DFT results

Crystal  Space group  Case  experimental value  Method  Remark  Result
Li  Fm-3m  -  a = 4.388 Å (γ, cF4, cold worked below 72 K)  PBEsol  -  length of lattice vector a 4.323 Å
a-SiO₂ (4.1 OH/nm²)  -  N atom (in C10H31N5Ta; bonded to 2 C and Ta; one of 4 alike) of reacted Ta(NMe2)5 (turned into C10H31N5Ta (with H from the slab, on O)), surface concentration Γ = 0.69 nm⁻²  -  HSE06 ΔSCF on r2SCAN+rVV10 geometries  its lab check passed, but had no case like this; one small patch, and a learned potential made the glass; the surface is metastable, as it has a lower form; other products may be lower  BE(N 1s) relative to E_vac of the surface prior to adsorption (single-line experimental calibration) 402.78 eV